When a pair of neutral O and Ir atoms in vacuum (lowest electronic state found, interaction energy divided by the bare nuclear Coulomb repulsion) is calculated with scalar-relativistic r²SCAN (remark: not checked against measurements; lacks spin-orbit coupling, which matters here), the φ(r = 0.8 Å) is 0.0136, the φ(r = 0.9 Å) is 0.00855, the φ(r = 1 Å) is 0.00524, the φ(r = 1.1 Å) is 0.00297, the φ(r = 1.2 Å) is 0.00140 and the φ(r = 1.3 Å) is 0.000355. We ran HSE06 on r²SCAN geometries on InGaZnO4 (R3m) with Ge on 11.1% of the Zn sites (1.4×10²¹ cm⁻³) (crystal with Ga and Zn in separate layers, periodic array of neutral dopants, at the undoped r2SCAN lattice, no spin-orbit coupling) (remark: this method missed its lab check) and found that its EF − E_VBM is 4.716 eV, its blue shift of the absorption edge is 1.728 eV, its electron optical effective mass is 0.568 m_0 and its unscreened plasma frequency is 2.57 eV. When the gas-phase dissociative electron attachment e⁻ + Ru(allyl) → Ru⁻ + allyl is calculated with ωB97M-V//ωB97X-D3(BJ) (remark: not checked against measurements; an atom's spin-orbit lowering may be too small), the 0 K thermochemical limit for the reaction is 1.83 eV. We ran harmonic transition-state theory on r²SCAN+rVV10//rev-vdW-DF2 on surface decomposition of SiClF* to SiCl* + F* on the Si termination of TiSi₂(111) in the C54 phase (remark: the same calculation in rev-vdW-DF2 missed its lab check on barriers) and found that its lg(k_fwd/s⁻¹) at 200 °C is 2.5, its lg(k_fwd/s⁻¹) at 300 °C is 4.3, its lg(k_fwd/s⁻¹) at 400 °C is 5.6 and its log10 kb (s⁻¹ per site, unit coverages) at 300 °C is 8.0. We ran transition-state theory on optB88-vdW//r²SCAN+rVV10 on the reaction [C5H9O2]* + HfCp(NMe2)3 → NMe2* + [C5H9O2]Hf(C5H5)(NMe2)2 (HfCp(NMe2)3 = (cyclopentadienyl)tris(dimethylamido)hafnium) at a full inhibitor layer of pivalic acid (bound by tBuCOOH + NH2* → C5H9O2* + NH3; 3.4 per nm²), less one molecule per cell, on amorphous Si₃N₄ surface with 4.3 NH₂ nm⁻² and 4.3 NH nm⁻² (in-plane cell area 1.16 nm², pressure of the gas 10 Pa) (remark: not checked against measurements; from a constrained structure, not a true saddle; its edge-sharing tetrahedra may be unusually reactive; one patch of a glass that a learned potential made; the slab has a lower form; with estimated vibrations) and found that its decadic logarithm of the rate coefficient in s⁻¹ for reaction out of the adsorbed state at 250 °C is -32.7. We ran DFT (r2SCAN) on the (112) APB in Be1 Cu1 (Pm3̄m, cubic) (fault vector 1/2[111̄]) (remark: this method missed its lab check) and found that its fault energy per unit area is 339 mJ/m². When gaseous CoH2F (name: fluorodihydridocobalt) is calculated with PBE0-D3(BJ)//ωB97X-D3(BJ) (remark: not checked against measurements; a structure keeps a stray imaginary mode; not a one-electron transition, so may not be a spectrum's first strong band), the anion vertical detachment energy is 3.20 eV. We ran ωB97M-V//ωB97X-D3(BJ) on the gas-phase dissociative electron attachment e⁻ + EtOH → OEt + H⁻ (parent molecule: ethanol) (remark: not checked against measurements; a structure keeps a stray imaginary mode) and found that its 0 K thermochemical limit for the reaction is 3.56 eV.